With r²SCAN, we obtain for intermetallic Y2IrZn (space group Fm-3m) an intensity reflection coefficient at 450 nm of 38 %, an intensity reflection coefficient at 550 nm of 31 %, an intensity reflection coefficient at 633 nm of 32 % and an intensity reflection coefficient at 650 nm of 37 %. With r²SCAN, we obtain for intermetallic TaFe2Ni (space group P4/mmm) an intensity reflection coefficient at 450 nm of 58 %, an intensity reflection coefficient at 550 nm of 60 %, an intensity reflection coefficient at 633 nm of 55 % and an intensity reflection coefficient at 650 nm of 55 %.